Al2O6SrZr [Imm2, No. 44], +0.8% biaxial strain in the (001) plane | MACE-MPA-0 (machine-learned potential) | E_strain: 1.308 meV atom⁻¹ | half-trace of the in-plane stress tensor (compression negative): 2.425 GPa